We ran RPBE on rescaled PBEsol geometries on the zinc impurity atom on the (111) facet of Cu in #225 (close-packed A step (square microfacet), unreconstructed vicinal (557) surface, terrace width 12.4 Å, one Zn per 7.6 Å of step length) (remark: the same calculation in r2SCAN+rVV10 missed its lab check; the binding is too near zero to tell its sign) and found that its energy gain on moving from the preferred terrace site to the preferred step site (positive if more stable at the step) is 0.04 eV, its change in step energy per unit length on moving Zn from the terrace to the step is -5 meV/Å, its log₁₀(θ_step/θ_terrace) for the most favorable step and terrace sites in the dilute Boltzmann limit at 25 °C is 0.7, its log₁₀(θ_step/θ_terrace) for the most favorable step and terrace sites in the dilute Boltzmann limit at 200 °C is 0.5 and its log₁₀(θ_step/θ_terrace) for the most favorable step and terrace sites in the dilute Boltzmann limit at 400 °C is 0.3.